DFT results

Task: estimate the hybrid DFT (HSE06) result for CaNi4Si6 (I-42m).
Answer: density of states within about 0.4 eV of the Fermi level 0.262 states/eV per atom